Q: What does rev-vdW-DF2 give for the step in which adsorbed MoOCl3 and adsorbed Si react to give adsorbed MoOCl2 and adsorbed SiCl on Mo(110) (remark: this method missed its lab check)?
A: The activation energy relative to the separately adsorbed reactants is 1.26 eV.

Task: estimate the optB88-vdW//rev-vdW-DF2 result for the reaction Cu(Me-amd)* + O* → Cu(CH3NC(CH3)NCH2)* + OH* on Cu(111) (Me-amd: N,N'-dimethylacetamidinate) (remark: the same calculation in rev-vdW-DF2 missed its lab check).
Answer: activation energy relative to the separately adsorbed reactants 0.82 eV